Simulation summary

PBE0-D3(BJ) run on gas-phase reaction PH2Ph → PH2 + Ph (remark: a structure keeps a stray imaginary mode) finished: P-C distance to the leaving ligand in the reactant = 1.834 Å, total Wiberg-Mayer bond order to the leaving ligand = 0.99, relaxed force constant of the bond that breaks = 304 N/m, Bader charge on the leaving ligand in the reactant = -0.52 e, electronic dissociation energy to unrelaxed fragments = 362 kJ/mol
PBE0-D3(BJ) run on gas-phase reaction PMe2 → PMe + Me finished: P-C distance to the leaving ligand in the reactant = 1.839 Å, total Wiberg-Mayer bond order to the leaving ligand = 1.02, relaxed force constant of the bond that breaks = 285 N/m, Bader charge on the leaving ligand in the reactant = -0.51 e, electronic dissociation energy to unrelaxed fragments = 334 kJ/mol